Simulation summary

In4P4SZn(11-20) slab in R3m, no. 160, 6.2 Å slab by WC (remark: doubtful: it includes the strain energy of another functional's geometry) => surface energy 0.69 J/m2
BaIn2Ir4Sn4 in I-42m, no. 121, As(Sn) defect, on 1 of 12 sublattice sites by HSE06 (remark: doubtful: it includes the strain energy of another functional's geometry) => substitution energy 0.02 eV
Ni2AuCu in P4mm by EAM (force field) => bulk modulus 120 GPa
AlF6K2 in P-3m1, no. 164 by PBEsol => elastic constant C44 11.26 GPa, Poisson's ratio (Hill average) 0.320, longitudinal speed of sound in a polycrystal 3.943 km/s, transverse speed of sound in a polycrystal 2.028 km/s, elastic Debye temperature 281.2 K